DFT results

Lu₂Sc₂Cu₄O₄Se₃S [I4mm] was studied in optB88-vdW (remark: doubtful: it includes the strain energy of another functional's geometry), where its energy relative to the composition-weighted average of LuScCu₂O₂Se₂ and LuScCu₂O₂S₂ in their P4mm forms equals 4.058 meV per atom.
Within optB88-vdW, Lu2Sc2Cu4O4SeS3 [I4mm] (remark: doubtful: it includes the strain energy of another functional's geometry) is found to have an energy relative to the composition-weighted average of LuScCu₂O₂Se₂ and LuScCu₂O₂S₂ in their P4mm forms of 4.425 meV per atom.